Computed values

Formula; Case; Functional; Remark; Result
amorphous HfO2 surface with an OH density of 6.7 nm⁻²; "reaction [C5H7O2]* + MoCl5 → Cl* + [C5H7O2]MoCl4* at a full inhibitor layer of acetylacetone (enol) (bound by Hacac + OH* → C5H7O2* + H2O; 3.3 per nm²), less one molecule per cell,, 1.19 nm² cell"; optB88-vdW//r2SCAN+rVV10; "not checked against measurements; one patch of a glass that a learned potential made"; E(adsorbed products) − E(separated reactants) -0.38 eV
amorphous SiBCN with 8 at.% H (Si28B24N54C8H10 model); reaction Si-N + NH3 → Si-NH2 + H-N of one molecule with one Si-N bond, at one 1.71 Å bond picked for a low transition state, with the attacked Si bonded to 2 N and 1 C, and the leaving N to 3 Si at angles of 112° and 114° to the bond; r2SCAN+rVV10; "the glass is a bond-switching model; this glass's gap and easiest reactions may be those of defects"; ΔZPE of the pre-reaction complex (vs. free molecule + bare glass) 0.15 eV
a-InGaZnO4; "In atom (bonded to 6 O; 2.67 Å from the defect) at interstitial H (charge -1; as a hydroxyl; nearest metals Ga at 2.5 Å, In at 2.7 Å, In at 2.9 Å, In at 2.9 Å and Zn at 3.0 Å)"; DFT-r2SCAN; "not checked against measurements; a learned potential made the glass; it may ionize in a larger cell; metals trap two of the electrons, and in HSE06 such forms are almost never as stable as charge +1; includes a lasting rearrangement of the glass; without the cell's charged background, about 0.2 eV higher per unit of positive charge; with the core hole its sign may differ"; "In 1s binding energy shift in the initial-state approximation, relative to the In mean in the pristine film 0.18 eV; initial-state In 1s core-level shift (CLS) from the same atom's binding energy in the pristine structure 0.45 eV"
a-In–Ga–Zn–O with cation ratio In:Ga:Zn = 2:2:1; "In atom (neighbours O at 2.12, 2.15, 2.19, 2.20, 2.22 and 2.35 Å; nearest metal Zn at 2.92 Å), defect-free, quenched sample 3"; HSE06 ΔSCF on r2SCAN geometries; "not checked against measurements; a learned potential made the glass"; In 3d XPS binding energy shift vs. the mean over In atoms in the defect-free film -0.28 eV
F-covered Ir(111) at a coverage of 1.3 F atoms/nm², starting from the clean surface; reaction 1/2 F2(g) → F(surface), 0.76 nm² cell; r2SCAN+rVV10; this method missed its lab check; mean ΔE_rxn from zero up to this coverage -2.65 eV
BHN(C(CH3)(NCH(CH3)2))(CH(CH3)2)/Cu(111) adsorption system; -; rev-vdW-DF2; -; longest C-C bond length in the adsorbate 1.53 Å
the reaction Ru(chd)* → Ru(cyclo[CH2CHCHCHCHCH])* + H* on Ru(10-15); chd: 1,3-cyclohexadiene; rev-vdW-DF2; this method puts whole depositions too far uphill; reaction energy with each species adsorbed separately -0.43 eV
α-cristobalite SiO2(101) with 4.9 single silanols per nm²; ordered monolayer of the silanetriol C11H26O4Si (O-H* + R-Si(OH)3 → O-Si(OH)2R* + H2O, R = 11-hydroxyundecyl), 4.9 molecules per nm², 2 per cell; rev-vdW-DF2; "not checked against measurements; the silanes aren't cross-linked"; "grafting energy per molecule from the vapour onto the ungrafted surface (favourable when negative) -1.66 eV; ΔE_rxn per unit area (vs uncoated surface + gas, negative if exothermic) -8.1 eV/nm²"
O on S's site in free-standing monolayer 1T-ZrS2; -; DFT-HSE06; such sites, shapes and spins missed their lab check; "total magnetic moment (spin only) in charge state +2 0.0 Bohr magnetons; nearest-neighbour O–Zr distance in charge state +2 2.12 Å; Bader charge on O (q = +2) -1.33 e; total magnetic moment (spin only) in charge state 0 0.0 Bohr magnetons; nearest-neighbour O–Zr distance in charge state 0 2.11 Å; Bader charge on O (q = 0) -1.33 e"
rutile TiO2 with 2 Ga_Ti and 1 V_O per 8-f.u. cell; lowest arrangement found, (001) film at 0% biaxial strain, space group P1; DFT-PBEsol; not checked against measurements; "lowest Γ-point optical phonon frequency (23-atom cell, no LO-TO splitting) 61 cm-1; Gamma-point frequency of the top optical branch (23-atom cell, nonanalytic term omitted) 834 cm-1"
gaseous W(CO)2(PH3); name: dicarbonyl(phosphine)tungsten; B2GP-PLYP-D3(BJ)//ωB97X-D3(BJ); "not checked against measurements; a ground state's spin is unsure"; adiabatic ionization energy 7.26 eV
anatase TiO2(001) with 4.7 terminal OH nm⁻², after Br substitution of 3.1 OH nm⁻²; reaction OH(surface) + 1/2 Br2(g) → Br(surface) + 1/2 O2(g) + 1/2 H2(g), 1.28 nm² cell; HSE06//r2SCAN+rVV10; not checked against measurements; mean ΔE_rxn from zero up to this coverage 2.09 eV
Hf/N-terminated HfN(100) with an adlayer of F atoms; 1.03 nm² cell; optB88-vdW//rev-vdW-DF2; "not checked against measurements; the surface itself rearranges; the program warned about an electronic state"; "E_f per adsorbate at 13.6 nm⁻² (average, referenced to F2(g)) -4.70 eV; E_f per adsorbate at 15.6 nm⁻² (average, referenced to F2(g)) -4.60 eV"
zinc-blende Ge0.5Si0.5; boron in an interstitial position, ordered model, charge +1, no free-carrier scattering; HSE06 (partly with r2SCAN force constants) + T-matrix and Boltzmann transport; "the same calculation in r2SCAN missed its lab check on dopants that give free carriers; from a small supercell, whose images affect the defect strongly; the real, disordered material conducts heat much less well"; "lattice heat conductivity for 1 × 10¹⁷ defects per cubic centimetre at 300 K 133 W/mK; phononic thermal conductivity at 300 K with 1 × 10¹⁸ defects per cubic centimeter 131 W/mK; κ_lat(300 K) at a defect concentration of 1×10¹⁹ cm⁻³ 120 W/mK; lattice thermal conductivity at 300 K for a defect concentration of 1 × 10²⁰ cm⁻³ 83.8 W/mK; κL at 300 K with 1 × 10²¹ defects/cm³ 42.6 W/mK"
a-In–Ga–Zn–O with cation ratio In:Ga:Zn = 2:1:1; "Zn atom (bonded to 4 O; 3.11 Å from the defect) at interstitial H (charge +1; as a hydroxyl; nearest metals Zn at 2.3 Å, Zn at 2.3 Å, In at 2.6 Å, Ga at 2.8 Å and In at 3.0 Å)"; LAK on r2SCAN geometries; "such values missed their lab check; a learned potential made the glass"; ⁶⁷Zn quadrupolar coupling constant C_Q 9.2 MHz
fourth intermediate in the aqueous cleavage of the Si-N bond of Si(NHSiH3)2F-NHSiH3 (a cluster model of silicon nitride) by water (helped by H2SO4); "3 further explicit waters, etchant at 1 mol/L, its parts already together, associative path; at this point: adduct"; ωB97M-V/SMD//B3LYP-D4; -; "bond order (Wiberg) of the Si–N linkage to the departing fragment 0.41; partial charge on the central Si from IAO population analysis 1.78 e; IAO charge on the leaving N -0.92 e"